1. NbTaInC (P-3m1, trigonal): r2SCAN meta-GGA bulk modulus K 176 GPa